Calculated properties

At the B3LYP-D4/C-PCM with no outer waters level, the [AsO3(H3SiO4)]²⁻ anion in water (tetrahedral, singlet, ligand bound by 1 O, protonated at O ×3; ligand, in any protonation state: silicate) shows a bond length between As and the ligand O atom of 1.844 Å, a d_min(As=O) of 1.669 Å and a longest bond length from As to oxo of 1.691 Å.